According to r2SCAN+rVV10, CH₄ on 4H-polytype SiC(0001̄) whose top C atoms each carry one H (not dissociated, surface concentration 1.02E14 cm-2) has a surface deformation energy of 0.00 eV, an energy cost of distorting the adsorbate from its free geometry to its adsorbed geometry of 0.00 eV, an interaction energy between the distorted adsorbate and distorted surface of -0.11 eV, a nonlocal vdW term of the adsorption energy of -0.09 eV, a zero-point vibrational energy difference upon adsorption of 0.02 eV and a highest harmonic wavenumber of the adsorbate of 3146 cm^-1.